First-principles data

1. amorphous In-Ga-Zn oxide (In:Ga:Zn = 1:3:6), O atom (bonded to 1 In and 4 Zn; to 4 Zn without the defect; 2.93 Å from the defect) at an O vacancy (charge +2; the missing O was bonded to 2 Ga and 1 Zn; nearest metals Ga at 1.8 Å, Zn at 2.0 Å, Ga at 2.7 Å, Zn at 3.0 Å and Zn at 3.5 Å): HSE06 on r2SCAN geometries (remark: such values missed their lab check; a learned potential made the glass; includes a lasting rearrangement of the glass) C_Q(¹⁷O) 2.37 MHz
2. SiMe2Cl2 adsorbed on bare anatase TiO2(101), non-dissociative adsorption, θ = 0.86 nm⁻²: rev-vdW-DF2//r2SCAN+rVV10 (remark: not checked against measurements; at best metastable, as a reacted form is lower in r2SCAN+rVV10) adsorption energy (negative if bound) -0.69 eV
3. the gas-phase ion-pair formation e⁻ + Hf(MeCp)(NMe2)2 → Hf(NMe2)2⁺ + MeCp⁻ + e⁻: PBE0-D3(BJ)//ωB97X-D3(BJ) (remark: not checked against measurements) E_th (thermochemical, 0 K) 8.24 eV
4. loss of one O atom from adsorbed OCHC(O)O to the Cu(111) surface, leaving CHC(O)O* and O*: rev-vdW-DF2 r(O···C) of the scissile bond in the transition structure 2.03 Å, imaginary frequency of the transition state (magnitude, rigid slab) 354 1/cm, q_ads(TS), net Bader charge -1.57 e, ZPE correction to the forward barrier -0.08 eV
5. surface reaction HCOOH_ads → COOH_ads + H_ads on Ir(111) with 11.6 × 10¹⁴ cm⁻² of preadsorbed F, surface cell area 1.03 nm²: rev-vdW-DF2 (remark: this method missed its lab check on clean surfaces' barriers) forward activation barrier from the adsorbed reactant 0.82 eV, transition-state energy relative to the separately adsorbed products 1.09 eV, TS energy shift, covered minus clean surface, gas-referenced -0.80 eV
6. GaN (gallium nitride), F incorporated on the N sublattice complexed with Li incorporated on the Ga sublattice (F_N–Li_Ga), ground-state structure at each charge state q: hybrid DFT (HSE06) (remark: not checked against measurements) shift of the defect formation energy on -1.5% hydrostatic volume change, q = +1, Fermi level pinned at the valence band maximum 106 meV, shift of the defect formation energy on +1.5% hydrostatic volume change, q = +1, Fermi level pinned at the valence band maximum -116 meV, strain-induced shift in formation energy under -2% in-plane biaxial strain on (001), q = +1, E_F = E_VBM 320 meV, strain-induced shift in formation energy under +2% in-plane biaxial strain on (001), q = +1, E_F = E_VBM -251 meV, E_form(ε = -1%) − E_form(ε = 0), uniaxial σ ∥ [100], q = +1, E_F = E_V, lowest-energy orientation 90 meV, E_form(ε = +1%) − E_form(ε = 0), uniaxial σ ∥ [100], q = +1, E_F = E_V, lowest-energy orientation -36 meV
7. O-bound bis(tert-butylimido)(dimethylamido)molybdenum fragment from the reaction of Mo(NtBu)2(NMe2)2 with surface O-H (byproduct HNMe2) on amorphous SiO2 having 4.1 OH per nm², H2 adsorbed, 1.45 nm² supercell: ωB97M-V//r2SCAN+rVV10 (remark: not checked against measurements; one patch of a glass that a learned potential made; the slab has a lower form) energy of molecular adsorption, with negative values meaning bound -0.08 eV
8. acid ionization [PbF2(H2O)](aq) ⇌ H⁺(aq) + [PbF2(OH)]⁻(aq): LC-ωPBE-D3(BJ)/SMD//B3LYP-D4 with no outer waters and a literature proton hydration energy (remark: the same calculation in ωB97M-V/SMD missed its lab check; the method's mean absolute error on like measurements is 4.1 log units) −log₁₀ K_a (T = 25 °C) 12.7
9. tetragonal Hf0.5Zr0.5O2 (P42/nmc) whose cation sites are 6.25% Al and 6.25% Sc and whose O sites are 3.12% vacant for charge compensation, fully relaxed Hf14Zr14Al2Sc2O62 supercell, one special quasi-random structure: r2SCAN+rVV10 (remark: the tetragonal cell is distorted, and is tetragonal only on average; the cell is held, and may deform if free) average Born effective charge of Al 3.14 e, average Born effective charge of Hf 5.18 e, average Born effective charge of Zr 5.31 e, average Born effective charge of Sc 3.88 e, average Born effective charge of O -2.59 e
10. neutral Se atom interacting with a neutral Ta atom in vacuum, classical trajectories on the repulsive branch of the lowest potential curve found, at the stated c.m. energy: scalar-relativistic MP2 (remark: not checked against measurements) elastic momentum-transfer cross section Q_m at 100 eV 4.74 Å², elastic momentum-transfer cross section Q_m at 300 eV 3.04 Å², elastic momentum-transfer cross section Q_m at 1000 eV 1.71 Å²
11. gas-phase dissociative ionization e⁻ + LiCp → Li + Cp⁺ + 2 e⁻: B2GP-PLYP-D3(BJ)//ωB97X-D3(BJ) (remark: not checked against measurements) E_th (thermochemical, 0 K) 11.84 eV
12. SiMe3Cl adsorbed on bare Ti(0001), coverage 0.84 per nm², intact: r2SCAN+rVV10 (remark: the slab's magnetism is unchecked; the slab's magnetism is probably much exaggerated; at best metastable, as a reacted form is lower in r2SCAN+rVV10) shortest interfacial Cl-Ti bond, adsorbate Cl to substrate Ti 2.72 Å, largest change in silicon-chlorine bond length on adsorption 0.106 Å, largest change in silicon-carbon bond length on adsorption -0.011 Å
13. the first transition state in the aqueous cleavage of the Sn-O bond of Sn(OH)3-OIn(OH)2(H2O) (a cluster model of an oxide of In, Ga, Zn or Sn, such as IGZO or ITO) by HF, 3 further explicit waters, etchant at 1 mol/L, a path on which the metal first binds the new group; at this point: Sn-F forms: B3LYP-D4/C-PCM distance between the central Sn and the leaving O 2.109 Å, magnitude of the imaginary frequency ν‡ 78 1/cm, incipient Sn–F bond length 3.067 Å, forming bond–leaving group bond angle 85 degrees
14. 4-layer stack of BN in Ab Bc Ca Ab stacking, site order bottom to top, uppercase = anion, E_ext = D/ε0 along +z (up), fixed ions, ΔV = V_vac(top) − V_vac(bottom), bare E_ext drop excluded: HSE06 on r2SCAN+rVV10 geometries (remark: not checked against measurements) potential step under an external out-of-plane electric field of -2 V/nm -1265.8 mV, potential step under an external out-of-plane electric field of 0 V/nm 343.3 mV, potential step under an external out-of-plane electric field of 2 V/nm 1954.8 mV
15. reaction of [Al(OH)3(NH2)]⁻ with H2O in water to give [Al(OH)4]⁻ and NH3, 1 M in pure H2O, no dissociation, no explicit solvent waters: DLPNO-CCSD(T)/CBS//B3LYP-D4 plus ωB97M-V/SMD solvation (remark: checked against only a few measurements) Gibbs free energy change for the reaction at 25 °C -74.1 kJ mol⁻¹
16. clean NiSi(010) surface (indexed in Pnma with b as the shortest axis), Cl atom (bonded to Si of the surface) of reacted SiHCl3 (split into Cl2HSi (on Ni and Si) and Cl (on Si)), at a coverage of 0.89/nm²: PBEsol ΔSCF on r2SCAN+rVV10 geometries (remark: not checked against measurements; the thin slab distorts; the surface is metastable, as it has a lower form; other products may be lower) ΔE_B(Cl 2p3/2) relative to Si-bonded Cl in SiHCl3 gas with the surface's pre-adsorption work function added -3.12 eV